{"compound": "tetragonal bismuth oxybromide", "space_group": "No. 129", "experimental value": "a = 3.92, c = 8.09 Å (PbFCl type)", "method": "revTPSS", "remark": "it relaxed far from the starting structure", "lattice parameter along the a axis [Å]": 3.922, "c [Å]": 9.955}
{"compound": "Cs2TeI6", "space_group": "Fm-3m", "experimental value": "optical gap = 1.59 eV (approximate, UV-visible diffuse reflectance)", "method": "HSE06+D3", "calculated band gap [eV]": 1.70}